Calculated properties

## one H2 molecule on free-standing monolayer 1H-WS2 with a vacancy of one W and three of its S neighbours (cut from the upper face), in its physisorption well on the upper side
HSE06-D3(BJ) on r2SCAN+rVV10 geometries results
remark: the defect has reconstructed, with an atom moved to another site; the molecule can also react with the sheet
calculated gap between the filled and empty levels at Γ (in a periodic sheet of 77 atoms): 1.38 eV

## one C atom on free-standing monolayer h-BN with a four-atom hole (one N and its three neighbours) whose 6 rim atoms are replaced by O, where it lands
HSE06-D3(BJ) on r2SCAN+rVV10 geometries results
remark: bonds of the sheet break open; the atom pulls one of the sheet's from its place
calculated gap between the filled and empty levels at Γ (in a periodic sheet of 68 atoms): 3.34 eV

## one Si atom on free-standing monolayer h-BN with a divacancy, at the transition state for passing through
HSE06-D3(BJ) on r2SCAN+rVV10 geometries results
calculated gap between the filled and empty levels at Γ (in a periodic sheet of 70 atoms): 2.60 eV

## one C atom on free-standing monolayer 1H-WSe2 with one Se vacancy in the upper face, where it lands from below
HSE06-D3(BJ) on r2SCAN+rVV10 geometries results
remark: bonds of the sheet break open
calculated gap between the filled and empty levels at Γ (in a periodic sheet of 80 atoms): 1.92 eV